First-principles data

## Zn substituting for Al near the a-Al₂O₃/a-In₃GaZn₂O₈ interface, at a depth of 4.8 Å in amorphous Al₂O₃ from interface 2, 5-fold coordinated by O
TASK results
remark: one site in one model; shallow levels aren't counted
thermodynamically stable charge state for all Fermi levels in the gap of amorphous In₃GaZn₂O₈: -1 e